First-principles data

Q: What does r²SCAN give for the (11-1) surface of ScP2O2N3 (P21/c)?
A: The surface energy is 1.40 J/m^2.

Q: What does HSEsol, with faces that a learned potential relaxed and DFT didn't give for CuIn5S8 (R-3m, no. 166)?
A: The formation energy of a 5 nm nanoparticle from MLIP-relaxed slabs (no DFT relaxation) is -0.583 eV atom⁻¹.

Task: estimate the r²SCAN result for Ti2Os3Ge (P-3m1).
Answer: calculated electronic band gap 0.39 eV

Q: What does r²SCAN give for K2CuVTe4 (Fddd, no. 70)?
A: The high-frequency dielectric constant ε∞ (r2SCAN) is 9.56.

Task: estimate the r²SCAN result for Hf7Ti2Hg6 (P-3c1, no. 165).
Answer: theoretical density 13.15 g/cm³, energy relative to the most stable decomposition products 137 meV atom⁻¹, cohesive energy Ec 3.79 eV atom⁻¹ and N(EF) 0.56 per eV per atom

Q: What does r²SCAN+rVV10 give for Cs2ThSb2 (Ibam, no. 72)?
A: The net magnetization is 0.00 Bohr magnetons per atom.

Task: estimate the r²SCAN+rVV10 result for BHS (R3m, no. 160).
Answer: E_f -0.39 eV atom⁻¹

Q: What does r²SCAN give for alpha-CaF2?
A: The E_f is -4.25 eV atom⁻¹.
In experiments on it, the formation enthalpy is -1219.6 kJ/mol (fluorite, 298.15 K).

Q: What does r²SCAN give for a neutral vacancy on the indium sublattice in ZrAuIn (F-43m, no. 216) (in the indium-rich limit)?
A: The formation enthalpy is 3.87 eV.

Task: estimate the HSE06+D3 result for TlIn2O3(OH)3 (Pnma, no. 62).
Answer: net magnetization 0.00 Bohr magnetons per atom

Task: estimate the r²SCAN+U result for NdBiO3 (P4/nmm, no. 129).
Answer: theoretical density 7.85 g/cm³ and energy relative to the most stable decomposition products 56 meV atom⁻¹

Task: estimate the r²SCAN result for a (211)-oriented B2 PdBe surface (Pm-3m, no. 221).
Answer: surface energy 1.92 J/m^2

Q: What does r²SCAN give for V2Mo2O11 (Pmmn, no. 59)?
A: The average volume per atom is 13.5 A^3/atom.

Q: What does r²SCAN give for LaThNiCuSi2 (P3m1, no. 156)?
A: The calculated electronic band gap is 0.00 eV.

Q: What does r²SCAN+rVV10 give for RbSi2O3(AsO4) (P4_2/m, no. 84)?
A: The net magnetization is 0.00 Bohr magnetons per atom.

Task: estimate the r²SCAN+rVV10 result for Ag2HgSnTe4 (I-4, no. 82).
Answer: calculated minimum direct band gap 0.07 eV

Q: What does r²SCAN give for a (150)-oriented Be2SiS2Cl4 surface (Ibam, no. 72)?
A: The surface energy is 0.03 J/m^2.

Task: estimate the r²SCAN result for the (100) surface of HfTiSi4 (Amm2).
Answer: surface energy 1.58 J/m^2

Q: What does r²SCAN+rVV10 give for a (0001)-oriented Rb2In4Se7 surface (P31c, no. 159)?
A: The surface energy is 0.23 J/m^2.

Q: What does r²SCAN+rVV10 give for the (10-1) surface of Sr16Ge3As2Te7 (P1) (remark: may be polar)?
A: The surface energy is 0.69 J/m^2.

Task: estimate the r²SCAN+rVV10 result for SnSiF6 (C2/c, no. 15).
Answer: calculated minimum direct band gap 5.44 eV

Task: estimate the r²SCAN result for a (11-2)-oriented Li4ZnTeO6 surface (C2/c, no. 15).
Answer: ionization energy 6.31 eV

Q: What does r²SCAN give for Sc5GeNb18S36 (P312, no. 149)?
A: The theoretical density is 4.53 g/cm³, the energy relative to the most stable decomposition products is 2 meV atom⁻¹, the cohesive energy Ec is 5.63 eV atom⁻¹ and the N(EF) is 0.08 per eV per atom.

Q: What does r²SCAN give for MoO3 (Ama2)?
A: The net magnetization is 0.00 Bohr magnetons per atom.